Formula & System & Theory & Remark & Result \\
\hline
fluorinated anatase TiO$_{2}$(101), with 10.3 F per nm² & top Ti atom (originally bonded to 4 O and 2 F) carrying 2 acac (the surface has 2 F fewer), 1.16 nm² slab cell & r²SCAN+rVV10 & crowded by its periodic images & q$_{Bader}$(Ti) 2.39 e; total ligand charge from Bader analysis -0.82 e; Δz(Ti), outward positive 0.70 Å; length of the shortest bond between Ti and a surface atom 1.98 Å; number of remaining Ti–surface bonds 4 \\
tetragonal tin monoxide & point defect Ti$_{\mathrm{Sn}}$ & r²SCAN+rVV10 & - & Q$_{Bader}$(Ti), q = +1 1.84 e \\